Computed values

Crystal, Space group, Method, High-frequency dielectric constant used as input to AMSET
Ba2BiInS5, Cmc21, perturbation theory (r²SCAN), 6.2